{"formula": "tetragonal TiHfPbSrO6", "sg": "I-4, #82", "xc": "GGA-PBE", "remark": "doubtful: the cell and its end members may not have kept one structure", "enthalpy of mixing ΔH_mix from the I4/m end members Sr2HfTiO6 and Pb2HfTiO6 [meV per atom]": -0.837}